First-principles data

Calculations on Co1 Ru7 (P4/mmm) with MACE-MPA-0 (machine-learned potential) yield a lowest optical phonon frequency at Γ (imaginary shown as negative) of 115.5 cm^-1.
Calculations on Au1 Mn1 (Pm-3m) with GGA-PBE (remark: not the ground state) yield a V/N of 16.7 Å³/atom.
Calculations on PbSrSn2O6 (I-42m) with MACE-MPA-0 (machine-learned potential) yield a heat of formation of -1.96 eV per atom.
Calculations on La1 Lu1 O3 (R-3c) with SevenNet-l3i5+D3(BJ) (machine-learned potential) yield a heat of formation of -3.63 eV per atom.
With PET-OMat-S (machine-learned potential), we obtain for Co2 Fe3 Pd1 (P4/mmm) a C44 of 99.88 GPa.
Calculations on Fe1 Ir3 Sn4 (R3) with r²SCAN (remark: not the ground state) yield a total magnetic moment per atom of 0.22 μB/atom.
With revTPSS, we obtain for B1 In1 N2 (P3m1) a calculated VBM–CBM gap of 0.76 eV.
With GGA-PBE, we obtain for a sheet of W2SSe3 (+1% uniaxial strain in its plane, at right angles to a shortest lattice vector) an electron effective mass of 0.34 m₀.
Calculations on Al2 Ga1 In1 O6 (R3) with SevenNet-l3i5+D3(BJ) (machine-learned potential) yield a C44 of 89.00 GPa, a VRH Poisson's ratio of 0.295, a polycrystalline longitudinal sound velocity of 7.713 km/s, a transverse elastic wave velocity in the polycrystal of 4.161 km/s and a Debye temperature derived from elastic moduli of 643.6 K.
With GW (G0W0@LDA), we obtain for Hf1 O4 Zr1 (P-4m2) a calculated VBM–CBM gap of 6.15 eV.
With PBE+D3(BJ), we obtain for Mo1 S4 V1 (P-6m2) an electronic density of states near the Fermi level (within about 0.2 eV) of 0.300 states/eV per atom, a near-E_F spin polarization of -38.24 % and a largest on-site spin moment of 0.683 μ_B.
With GGA-PBEsol, we obtain for MgSO4 (Cmcm) (-0.5% biaxial strain in the (001) plane) an electron effective mass of 0.50 m₀.